{"formula": "Cu2HgSnS4", "sg": "I-42m", "case": "Mg substituting for Hg, 1 in 4", "xc": "DFT-r2SCAN", "length of lattice vector a [Å]": 5.572, "cell length c [Å]": 10.90, "⟨d⟩ from the doped site to its 4 NNs [Å]": 2.468, "relative change in volume per atom [%]": -0.855}
{"formula": "YCo2Si2", "sg": "I4/mmm, No. 139", "case": "neutral yttrium-site vacancy, 25-atom supercell", "xc": "MN12-L", "density of electronic states g(E) within roughly 0.4 eV on either side of the Fermi level [states/eV per atom]": 0.424}
{"formula": "β-MoGe2", "sg": "I4/mmm, No. 139", "xc": "PBEsol+DMFT", "largest paramagnetic-state d-shell local moment at long times [μB]": 0.064, "largest instantaneous d-shell moment m_inst [μB]": 1.712, "quasiparticle mass enhancement": 1.069}
{"formula": "Fe4Co4Pt", "sg": "Imm2", "xc": "DFT-PBEsol", "net spin moment [Bohr magnetons per atom]": 1.88}